DFT results

Task: estimate the ωB97X-D3(BJ) result for the transition state of the gas-phase silylation Ir(acac)(cod) + SiHCl3 → Ir(SiCl3)(cod) + Hacac (singlet path, step 1 of 2; Hacac: acetylacetone (enol), acac: acetylacetonate, cod: 1,5-cyclooctadiene).
Answer: imag. freq. (abs. value) 99 cm-1, Ir···H separation in the additional bonding contact between the reactants 1.97 Å, Ir–H Mayer BO (additional inter-reactant bond) 0.15 and sum of Hirshfeld atomic charges Σq over the fragment from reactant 1 -0.01 e

Q: What does ωB97X-D3(BJ) give for the gas-phase protonolysis TS for Ga(C₂H₅)₂F + HF → Ga(C₂H₅)F₂ + C₂H₆ (singlet-state reaction)?
A: The imag. freq. (abs. value) is 1001 cm-1 and the sum of Hirshfeld atomic charges Σq over the fragment from reactant 1 is 0.09 e.

Q: What does ωB97X-D3(BJ) give for the transition state of the gas-phase reaction MoCp2 + SiH(OSiH3)3 → MoH(Si(OSiH3)3)Cp2 (singlet path; second reactant: a molecular model of a hydride; surface modeled: silica) (remark: spin-contaminated)?
A: The imag. freq. (abs. value) is 117 cm-1, the sum of Hirshfeld atomic charges Σq over the fragment from reactant 1 is 0.04 e and the magnitude of the fragment spin population of reactant 1 is 0.04.

Q: What does ωB97X-D3(BJ) give for the transition state for protolytic elimination of HCl from SnCl₄ + CH₃CH(CH₃)OH to form Sn(CH₃CH(CH₃)O)Cl₃ in the gas phase (singlet-state reaction)?
A: The imag. freq. (abs. value) is 398 cm-1 and the sum of Hirshfeld atomic charges Σq over the fragment from reactant 1 is -0.08 e.